DFT results

* cubic CdTe: DFT-PBE cell parameter a 6.618 Å; vs experiment: a = 6.483 Å (300 K)
* cubic Pt-Al compound Pt3Al (Pm-3m, no. 221), Zn(Al), 1/8 substitution: DFT-PBE cell parameter a 3.918 Å, average of the 12 shortest interatomic distances from the doping site 2.784 Å, change in cell volume per atom 0.073 %
* tetragonal Ge2SiN4 (I-42d, no. 122), Al(Ge), 1/8 substitution: DFT-PBE cell parameter a 6.793 Å, lattice parameter c 6.657 Å, average of the 4 shortest interatomic distances from the doping site 1.877 Å, change in cell volume per atom 0.156 %
* SnGe2N4 (Cc), Fe substituting for Ge (site 2 of 2), 25% Fe: DFT-r2SCAN cell parameter a 6.923 Å, unit cell dimension b 10.16 Å, lattice parameter c 6.075 Å, average of the 4 shortest interatomic distances from the doping site 1.923 Å, change in cell volume per atom 1.427 %
* rhombohedral MgAl2S2Se2 (R-3m, no. 166), P(Se), -2.4% biaxial strain in the (0001) plane (indexed on the ordered cell), 1 in 8: PBE+D3(BJ) cell parameter a 3.694 Å, lattice parameter c 37.69 Å, average of the 3 shortest interatomic distances from the doping site 2.316 Å, change in cell volume per atom -0.311 %
* tetragonal Ag-Al compound Ag3Al4 (I4/mmm, no. 139), Au(Ag) (next to 12 Ag), 1/15 substitution: DFT-r2SCAN cell parameter a 2.857 Å, lattice parameter c 28.22 Å, average of the 12 shortest interatomic distances from the doping site 2.917 Å, change in cell volume per atom 0.028 %
* rhombohedral NaLiTaNbO6 (R3, no. 146): DFT-PBE cell parameter a 5.391 Å, lattice parameter c 13.93 Å
* cubic Mn (P4_132, no. 213): DFT (LDA) cell parameter a 5.892 Å, crystal density 8.921 g/cm3, mean NN distance 2.306 Å, shortest interatomic contact 2.249 Å; vs experiment: Mn (I-43m): density = 7.32 g/cm³
* NbWCo4 (F-43m): DFT-PBEsol cell parameter a 6.586 Å
* tetragonal gallium scandium nitride (GaScN2) (P4/mmm, no. 123): DFT-PBE cell parameter a 3.120 Å, lattice parameter c 4.448 Å, crystal density 5.470 g/cm3, mean NN distance 2.207 Å, mean bond length at the N site for 6-fold coordination 2.212 Å
* bcc In: DFT-PBEsol cell parameter a 3.705 Å, crystal density 7.495 g/cm3, mean NN distance 3.209 Å, shortest interatomic contact 3.209 Å; vs experiment: In (distorted ccp, I4/mmm): density = 7.31 g/cm³
* α-ZrSi (Pnma, no. 62), Al(Si), doped with 6.25% aluminum and biaxially strained by -1.6% in the (001) plane: DFT-PBEsol cell parameter a 6.837 Å, unit cell dimension b 3.715 Å, lattice parameter c 5.343 Å, average of the 9 shortest interatomic distances from the doping site 2.716 Å, change in cell volume per atom 0.491 %
* orthorhombic tantalum tungsten silicide (TaWSi4) (Cmmm, no. 65): DFT-PBEsol cell parameter a 4.568 Å, unit cell dimension b 7.964 Å, lattice parameter c 4.566 Å, crystal density 9.539 g/cm3, mean NN distance 2.640 Å, shortest interatomic contact 2.640 Å
* orthorhombic Mn-Fe-Ni compound MnFe2Ni (Pmmm, no. 47): DFT-PBE (remark: doubtful) cell parameter a 2.502 Å, unit cell dimension b 3.612 Å, lattice parameter c 4.997 Å, crystal density 8.288 g/cm3, mean NN distance 2.489 Å, shortest interatomic contact 2.479 Å
* V2MoO8, sheet: DFT-r2SCAN cell parameter a 3.607 Å, unit cell dimension b 18.53 Å, mean NN distance 1.708 Å, vertical height h between the lowest and highest atoms 4.276 Å
* beta-Sn3N4 (P63/m): DFT-r2SCAN cell parameter a 8.856 Å, lattice parameter c 3.439 Å, crystal density 5.859 g/cm3, mean NN distance 2.032 Å, shortest interatomic contact 2.028 Å; vs experiment: Sn3N4 (γ, spinel, Fd-3m): density = 7.42 g/cm³